Computed values

Q: What does HSE06 give for Ni4Zn (10-11) in R-3m, No. 166 (film thickness 4.3 Å) (remark: doubtful: it includes the strain energy of another functional's geometry)?
A: The surface energy is 1.45 J/m2.

Q: What does PET-OMAD-S (machine-learned potential) give for Zr2AlN (11-20) in R-3m, No. 166 (film thickness 6.4 Å)?
A: The surface energy is 1.98 J/m2.